compound	symmetry	method	result	expt.
Y₃PdSi₃	C2/m	DFT-r2SCAN	density 5.30 g/cm³; energy above competing phases 0 meV/atom; cohesive energy 5.32 eV/atom; states at Fermi level 0.45 per eV per atom	-
LiCaGaN2	P21/c	DFT-r2SCAN	density 4.10 g/cm³; energy above competing phases -42 meV/atom; cohesive energy 4.08 eV/atom	LiCaGaN2 (monoclinic): density = 4.042 g/cm³ (173 K, calculated from X-ray cell)